When the reaction [C6H5O3P]H* + Ru(EtCp)2 → [C6H5O3P]Ru(EtCp)* + EtCpH (Ru(EtCp)2 = bis(ethylcyclopentadienyl)ruthenium) at a full inhibitor layer of phenylphosphonic acid (bound by PhPO3H2 → PC6H6O3* + ½ H2; 1.9 per nm²) on bare Ru(0001) slab (1.57 nm² slab cell, gas phase at 10 Pa) is calculated with transition-state theory on r²SCAN+rVV10 (remark: not checked against measurements; from a constrained structure, not a true saddle; the product can fall back, so it assumes a further step that takes 1 s; with estimated vibrations), the log10 of the net turnover frequency in s⁻¹ at 150 °C, neglecting competing reactions is -5.5, the log10 of the net turnover frequency in s⁻¹ at 250 °C, neglecting competing reactions is -7.1 and the log10 of the net turnover frequency in s⁻¹ at 350 °C, neglecting competing reactions is -6.8.

When the reaction O-H* + Ru(EtCp)2 → O-Ru(EtCp)* + EtCpH (Ru(EtCp)2 = bis(ethylcyclopentadienyl)ruthenium) at a full inhibitor layer of aniline (bound by aniline + OH* → C6H6N* + H2O; 3.3 per nm²) on hydroxylated hexagonal La2O3(0001), with 10.0 OH per nm² (1.20 nm² cell, gas at 10 Pa) is calculated with transition-state theory on rev-vdW-DF2//r²SCAN+rVV10 (remark: not checked against measurements; from a constrained structure, not a true saddle; the final products' energy is unknown; the slab has a lower form; the surface has many forms, and lower ones may exist; with estimated vibrations), the log10 of the net turnover frequency in s⁻¹ at 150 °C, neglecting competing reactions is -60.7, the log10 of the net turnover frequency in s⁻¹ at 250 °C, neglecting competing reactions is -49.4 and the log10 of the net turnover frequency in s⁻¹ at 350 °C, neglecting competing reactions is -41.7.

We ran transition-state theory on optB88-vdW//r²SCAN+rVV10 on the reaction O-H* + Ni(dmap)2 → O-Ni(dmap)* + Hdmap (Ni(dmap)2 = bis(1-dimethylamino-2-propoxo)nickel) on methylated amorphous SiO2 with 2.8 Si-CH3/nm² and 1.4 OH/nm² (model of SiOCH) (1.45 nm² slab cell, gas phase at 10 Pa) (remark: r2SCAN+rVV10 missed its lab check on sticking probabilities; a lower path may exist; a spin crossing wasn't calculated; its electronic state is in doubt; one patch of a glass that a learned potential made; the slab may have a lower form) and found that its log10 of the net turnover frequency in s⁻¹ at 150 °C, neglecting competing reactions is -1.0, its log10 of the net turnover frequency in s⁻¹ at 250 °C, neglecting competing reactions is 2.6, its log10 of the net turnover frequency in s⁻¹ at 350 °C, neglecting competing reactions is 3.2 and its log10 of the net turnover frequency in s⁻¹ at 450 °C, neglecting competing reactions is 3.4.

We ran transition-state theory on rev-vdW-DF2//r²SCAN+rVV10 on the reaction N-H* + HfCl4 → N-HfCl3* + HCl at a full inhibitor layer of butanethiol (bound by BuSH + NH2* → C4H9S* + NH3; 3.4 per nm²), less one molecule per cell, on Si(100)-2×1 fully covered by H–Si–Si–NH2 dimers with the same orientation along the row (1.18 nm² slab cell, gas phase at 10 Pa) (remark: not checked against measurements; from a constrained structure, not a true saddle; with estimated vibrations) and found that its log10 of the net turnover frequency in s⁻¹ at 150 °C, neglecting competing reactions is -3.4, its log10 of the net turnover frequency in s⁻¹ at 250 °C, neglecting competing reactions is -2.1 and its log10 of the net turnover frequency in s⁻¹ at 350 °C, neglecting competing reactions is -1.7.

We ran transition-state theory on rev-vdW-DF2//r²SCAN+rVV10 on the reaction [C4H9S]* + AlH3(NMe3) → [C4H9S]AlH3* + NMe3 (AlH3(NMe3) = trihydrido(trimethylamine)aluminium) at a full inhibitor layer of butanethiol (bound by BuSH → C4H9S* + ½ H2; 6.1 per nm²) on bare Cu(111) slab (1.48 nm² slab cell, gas phase at 10 Pa) (remark: not checked against measurements; a higher saddle may lie on the way; with estimated vibrations) and found that its log10 of the net turnover frequency in s⁻¹ at 150 °C, neglecting competing reactions is -28.3, its log10 of the net turnover frequency in s⁻¹ at 250 °C, neglecting competing reactions is -22.9 and its log10 of the net turnover frequency in s⁻¹ at 350 °C, neglecting competing reactions is -19.2.

When the reaction O-H* + HfCp(NMe2)3 → O-Hf(C5H5)(NMe2)2* + HNMe2 (HfCp(NMe2)3 = (cyclopentadienyl)tris(dimethylamido)hafnium) at a full inhibitor layer of 1,2,4-triazole (bound by triazole + OH* → C2H2N3* + H2O; 4.2 per nm²), less one molecule per cell, on a-HfO2 with a surface OH coverage of 6.7 per nm² (1.19 nm² slab cell, gas phase at 10 Pa) is calculated with transition-state theory on ωB97M-V//r²SCAN+rVV10 (remark: not checked against measurements; a surface atom is drawn up, over an unknown barrier; from a constrained structure, not a true saddle; one patch of a glass that a learned potential made; the top may be a constrained point on the way into the layer; with estimated vibrations), the log10 of the net turnover frequency in s⁻¹ at 150 °C, neglecting competing reactions is -9.4, the log10 of the net turnover frequency in s⁻¹ at 250 °C, neglecting competing reactions is -8.7 and the log10 of the net turnover frequency in s⁻¹ at 350 °C, neglecting competing reactions is -8.3.

We ran transition-state theory on r²SCAN+rVV10 on the reaction [C8H17S]* + MoO2Cl2 → Cl* + [C8H17S]MoO2Cl at a full inhibitor layer of 1-octanethiol (bound by OctSH → C8H17S* + ½ H2; 5.9 per nm²), less one molecule per cell, on bare Mo(110) slab (1.54 nm² slab cell, gas phase at 10 Pa) (remark: not checked against measurements; from a constrained structure, not a true saddle; the reference layer relaxed to a lower form; the top may be a constrained point on the way into the layer; with estimated vibrations) and found that its log10 of the net turnover frequency in s⁻¹ at 250 °C, neglecting competing reactions is -13.6, its log10 of the net turnover frequency in s⁻¹ at 400 °C, neglecting competing reactions is -9.2 and its log10 of the net turnover frequency in s⁻¹ at 550 °C, neglecting competing reactions is -6.5.

When the reaction Ru(tmm)(CO)3 → Ru(tmm)(CO)2* + CO* (Ru(tmm)(CO)3 = tricarbonyl(trimethylenemethane)ruthenium) at a full inhibitor layer of phenol (bound by phenol → C6H5O* + ½ H2; 5.6 per nm²) on bare (100) face of TiN (1.78 nm² slab cell, gas phase at 10 Pa) is calculated with transition-state theory on rev-vdW-DF2//r²SCAN+rVV10 (remark: not checked against measurements; a surface atom is drawn up, over an unknown barrier; from a constrained structure, not a true saddle; the final products' energy is unknown; with estimated vibrations), the log10 of the net turnover frequency in s⁻¹ at 150 °C, neglecting competing reactions is -70.4, the log10 of the net turnover frequency in s⁻¹ at 250 °C, neglecting competing reactions is -57.4 and the log10 of the net turnover frequency in s⁻¹ at 350 °C, neglecting competing reactions is -48.6.

When the reaction Hf(NMe2)4 → C8H23HfN4* + H* (by C-H scission; Hf(NMe2)4 = tetrakis(dimethylamido)hafnium) on bare TiSi2 (C54) (001) (1.57 nm² slab cell, gas phase at 10 Pa) is calculated with transition-state theory on rev-vdW-DF2//r²SCAN+rVV10 (remark: this method missed its lab check on sticking probabilities; assumes that the H is carried off; the slab has a lower form), the log10 of the net turnover frequency in s⁻¹ at 150 °C, neglecting competing reactions is 3.3.

When the reaction Mo(PhEt)(PhEt·H)* + H2 → Mo(PhEt·H)(H2)* + PhEt (with the co-reactant's H-H bond parted) on β-Si3N4(0001) with 6.0 OH and 6.0 NH per nm², carrying the product of O-H* + Mo(PhEt)2 → O-Mo(PhEt)(PhEt·H)* (1.50 nm² slab cell, gas phase at 10 Pa) is calculated with transition-state theory on HSE06-D3(BJ)//r²SCAN+rVV10 (remark: not checked against measurements; a lower path may exist; from a constrained structure, not a true saddle; the adsorbed product is no minimum; the products lie above the transition state; the reference surface relaxed to a lower form; the slab has a lower form; the surface rearranged as it relaxed; with estimated vibrations), the log10 of the net turnover frequency in s⁻¹ at 150 °C, neglecting competing reactions is -8.1, the log10 of the net turnover frequency in s⁻¹ at 250 °C, neglecting competing reactions is -6.0, the log10 of the net turnover frequency in s⁻¹ at 350 °C, neglecting competing reactions is -4.6 and the log10 of the net turnover frequency in s⁻¹ at 450 °C, neglecting competing reactions is -3.5.

When the reaction MoCl5 → MoCl4* + Cl* at a full inhibitor layer of benzoic acid (bound by PhCOOH → C7H5O2* + ½ H2; 2.0 per nm²), less one molecule per cell, on bare W(110) slab (1.48 nm² slab cell, gas phase at 10 Pa) is calculated with transition-state theory on r²SCAN+rVV10 (remark: not checked against measurements; from a constrained structure, not a true saddle; the product can fall back, so it assumes a further step that takes 1 s; with estimated vibrations), the log10 of the net turnover frequency in s⁻¹ at 250 °C, neglecting competing reactions is 2.1, the log10 of the net turnover frequency in s⁻¹ at 400 °C, neglecting competing reactions is 1.8 and the log10 of the net turnover frequency in s⁻¹ at 550 °C, neglecting competing reactions is 1.7.

We ran transition-state theory on r²SCAN+rVV10 on the reaction O-H* + HfCl4 → O-HfCl3* + HCl at a full inhibitor layer of butylphosphonic acid (bound by BuPO3H2 + OH* → PC4H10O3* + H2O; 1.4 per nm²), less one molecule per cell, on amorphous WO3 with 4.1 OH/nm² (model of the native oxide on W) (1.46 nm² slab cell, gas phase at 10 Pa) (remark: not checked against measurements; one patch of a glass that a learned potential made; with estimated vibrations) and found that its log10 of the net turnover frequency in s⁻¹ at 150 °C, neglecting competing reactions is 4.2, its log10 of the net turnover frequency in s⁻¹ at 250 °C, neglecting competing reactions is 4.1 and its log10 of the net turnover frequency in s⁻¹ at 350 °C, neglecting competing reactions is 4.0.